compound; space group; system; theory; result; experiment
SnPt₆W; P4/mmm; -; DFT (r2SCAN); DOS near EF (about ±0.2 eV) 0.791 states/eV per atom; -
In₄NP₂Sb; P3m1; -; hybrid DFT (HSE06); DOS near EF (about ±0.2 eV) 0.091 states/eV per atom; -
iridium dioxide; P4₂/mnm; under +4.5% shear between [110] and [001]; DFT (PBEsol); "DOS near EF (about ±0.2 eV) 0.481 states/eV per atom; strain energy per atom 7.446 meV/atom; shear component of the stress tensor 4.982 GPa"; -
Co₂Fe₂Mn₃; R3m; +0.5% (0001) biaxial strain; DFT (PBEsol); "DOS near EF (about ±0.2 eV) 1.497 states/eV per atom; strain energy per atom 1.093 meV/atom; mean in-plane stress σ∥ (positive = tensile) 3.454 GPa"; -
CoIr₂W; Amm2; -; MS-B86bl; "DOS near EF (about ±0.2 eV) 0.501 states/eV per atom; degree of spin polarisation around EF 14.83 %; max. atomic spin moment ms 1.289 Bohr magnetons"; -
Rh5Pt4; I4/mmm; -; DFT (PBEsol); DOS near EF (about ±0.2 eV) 1.705 states/eV per atom; -
Al₅CuAgPt; P3m1; -; DFT (r2SCAN); DOS near EF (about ±0.2 eV) 0.234 states/eV per atom; -
Co2FeNi6; C2/m; -; hybrid DFT (HSE06); "DOS near EF (about ±0.2 eV) 0.332 states/eV per atom; degree of spin polarisation around EF -32.51 %; max. atomic spin moment ms 3.420 Bohr magnetons"; -
WV₃Ta₂; R3̄m; -; HISS+SOC; DOS near EF (about ±0.2 eV) 0.225 states/eV per atom; -
CuNb₂CS₂; P3m1; -; LAK; DOS near EF (about ±0.2 eV) 0.259 states/eV per atom; -
MoK₃Se₄; I4̄3m; -; DFT (r2SCAN); "DOS near EF (about ±0.2 eV) 0.451 states/eV per atom; degree of spin polarisation around EF 99.98 %; max. atomic spin moment ms 0.856 Bohr magnetons"; -
SnCu₈Ge; P422; uniaxially strained by -0.5% along [110]; DFT (r2SCAN); "DOS near EF (about ±0.2 eV) 0.239 states/eV per atom; strain energy per atom 0.141 meV/atom; uniaxial stress (tension positive) -0.531 GPa"; -
Ti6CdSn; Pmm2; -; vdW-DF-C09; DOS near EF (about ±0.2 eV) 0.970 states/eV per atom; -
PdSc₅Ge₄; P4/mmm; -; DFT (r2SCAN); DOS near EF (about ±0.2 eV) 0.720 states/eV per atom; -
corundum-type vanadium(III) oxide; R3̄c; pressure: 9 GPa; SCAN+rVV10; "DOS near EF (about ±0.2 eV) 0.477 states/eV per atom; degree of spin polarisation around EF 100 %; max. atomic spin moment ms 1.882 Bohr magnetons"; V2O3 (R-3c) at ambient pressure: ordered moment 1.2 μB (for V)
TiSn₂Se₃Te₃; Cm; -; rev-vdW-DF2; DOS near EF (about ±0.2 eV) 0.355 states/eV per atom; -